## 3C-GaP, silicon–vacancy defect pair (SiGa–VGa), charge 0, Cs symmetry
RPBE at r²SCAN's lattice results
remark: the ground state's spin is unsure
⟨d(Si–P)⟩ (defect Si, 4 neighbors, 64-site cell, 1 k-point): 2.287 Å